MnRb2I5 (space group I4mm, tetragonal) was studied in r²SCAN + SOC, where its orbital contribution to the Mn magnetic moment with spins oriented along the a axis equals 0.055 μ_B.

Ti3CrB4 (space group Pm) was studied in r²SCAN + SOC, where its Cr orbital moment for magnetization along [1 0 0.87] equals -0.006 μ_B.

Within r²SCAN + SOC, Pt3MnCa2 (space group R-3m, rhombohedral) is found to have an orbital moment μL of Ca for spins parallel to the c axis of -0.001 μ_B, an orbital moment μL of Mn for spins parallel to the c axis of 0.022 μ_B and an orbital contribution to the Ca magnetic moment with spins oriented along the a axis of -0.003 μ_B.

Bi2FeO(SeO3)2Cl3 (space group P21/m) was studied in r²SCAN + SOC, where its orbital magnetic moment of iron with spins along the b axis equals 0.015 μ_B and its Fe orbital moment for magnetization along [0.84 0 1] equals 0.015 μ_B.

Co9Nb2La (space group R-3m, rhombohedral) was studied in r²SCAN + SOC, where its orbital moment μL of La for spins parallel to the c axis equals -0.030 μ_B, its orbital moment μL of Nb for spins parallel to the c axis equals 0.010 μ_B, its orbital contribution to the La magnetic moment with spins oriented along the a axis equals -0.020 μ_B and its orbital contribution to the Nb magnetic moment with spins oriented along the a axis equals 0.010 μ_B.

Within r²SCAN + SOC, FeCrB (space group Ima2, orthorhombic) is found to have an orbital magnetic moment of chromium with spins along the b axis of -0.003 μ_B, an orbital moment μL of Cr for spins parallel to the c axis of -0.001 μ_B and an orbital moment μL of Fe for spins parallel to the c axis of 0.036 μ_B.

Within r²SCAN + SOC, GdLiOSe (space group P4/nmm, tetragonal) is found to have an orbital moment μL of Gd for spins parallel to the c axis of 0.018 μ_B and an orbital contribution to the Gd magnetic moment with spins oriented along the a axis of 0.015 μ_B.

SrMn(PO4)2 (space group C2/m) was studied in r²SCAN + SOC, where its Mn orbital moment for magnetization along [−0.37 0.09 1] equals -0.016 μ_B and its Mn orbital moment for magnetization along [1 −0.61 0.52] equals -0.016 μ_B.

MnMgF6 (space group P-31c, trigonal) was studied in r²SCAN + SOC, where its orbital moment μL of Mn for spins parallel to the c axis equals -0.017 μ_B and its orbital magnetic moment of manganese with spins along [1 −1 0] equals -0.017 μ_B.

Within r²SCAN + SOC, Cr2Sc2C3 (space group C2/m, monoclinic) is found to have a Cr orbital moment for magnetization along [1 0 −0.80] of -0.007 μ_B.

Within r²SCAN + SOC, Rb2LiVBr6 (space group C2/m) is found to have a V orbital moment for magnetization along [0 1 −0.06] of -0.027 μ_B and a V orbital moment for magnetization along [0.09 0.05 1] of -0.034 μ_B.

Cr3GaMg2S8 (space group R-3m, rhombohedral) was studied in r²SCAN + SOC, where its orbital moment μL of Cr for spins parallel to the c axis equals -0.017 μ_B and its orbital contribution to the Cr magnetic moment with spins oriented along the a axis equals -0.017 μ_B.

Within r²SCAN + SOC, Au5Pd6Fe (space group Cmmm, orthorhombic) is found to have an orbital contribution to the Fe magnetic moment with spins oriented along the a axis of 0.067 μ_B and an orbital magnetic moment of iron with spins along the b axis of 0.059 μ_B.

Within r²SCAN + SOC, Co2Cr3N (space group P4132, cubic) is found to have an orbital magnetic moment of chromium with spins along the b axis of -0.009 μ_B and an orbital contribution to the Cr magnetic moment with spins oriented along the a axis of -0.011 μ_B.

Within r²SCAN + SOC, IrMgBiO6 (space group P-31c, trigonal) is found to have an orbital moment μL of Ir for spins parallel to the c axis of 0.012 μ_B, an orbital moment μL of O for spins parallel to the c axis of 0.005 μ_B, an orbital magnetic moment of iridium with spins along [1 −1 0] of 0.044 μ_B and an orbital magnetic moment of oxygen with spins along [1 −1 0] of 0.007 μ_B.

Within r²SCAN + SOC, Pt3Rh (space group P4/mmm, tetragonal) is found to have an orbital moment μL of Rh for spins parallel to the c axis of 0.067 μ_B and an orbital contribution to the Rh magnetic moment with spins oriented along the a axis of 0.047 μ_B.

Within r²SCAN + SOC, VSbSe4 (space group C2/m) is found to have a V orbital moment for magnetization along [1 −0.38 −0.86] of -0.030 μ_B and a V orbital moment for magnetization along [0.03 1 −0.01] of -0.032 μ_B.

Al2IrRhMn2Ti2 (space group P-4m2, tetragonal) was studied in r²SCAN + SOC, where its orbital contribution to the Ir magnetic moment with spins oriented along the a axis equals 0.009 μ_B.

Within r²SCAN + SOC, CoSc2 (space group I4/mcm, tetragonal) is found to have an orbital contribution to the Co magnetic moment with spins oriented along the a axis of 0.042 μ_B.

Within r²SCAN + SOC, PdMnAs2 (space group Pmn21, orthorhombic) is found to have an orbital contribution to the Mn magnetic moment with spins oriented along the a axis of 0.011 μ_B and an orbital moment μL of Mn for spins parallel to the c axis of 0.013 μ_B.

Within r²SCAN + SOC, MnZrSi (space group P-62m, hexagonal) is found to have an orbital moment μL of Zr for spins parallel to the c axis of -0.014 μ_B, an orbital moment μL of Mn for spins parallel to the c axis of 0.010 μ_B, an orbital contribution to the Zr magnetic moment with spins oriented along the a axis of -0.013 μ_B and an orbital contribution to the Mn magnetic moment with spins oriented along the a axis of 0.010 μ_B.

V3Mo2Cr2 (space group C2/m) was studied in r²SCAN + SOC, where its Mo orbital moment for magnetization along [0.48 0 1] equals -0.002 μ_B, its Cr orbital moment for magnetization along [0.48 0 1] equals -0.013 μ_B and its Cr orbital moment for magnetization along [−0.04 0 1] equals -0.013 μ_B.

Co9MoTa2 (space group P4/mmm, tetragonal) was studied in r²SCAN + SOC, where its orbital moment μL of Ta for spins parallel to the c axis equals -0.007 μ_B, its orbital moment μL of Mo for spins parallel to the c axis equals 0.004 μ_B, its orbital contribution to the Ta magnetic moment with spins oriented along the a axis equals -0.008 μ_B and its orbital contribution to the Mo magnetic moment with spins oriented along the a axis equals 0.005 μ_B.

Within r²SCAN + SOC, Pt6Pd5Co (space group Immm, orthorhombic) is found to have an orbital magnetic moment of cobalt with spins along the b axis of 0.086 μ_B and an orbital contribution to the Co magnetic moment with spins oriented along the a axis of 0.053 μ_B.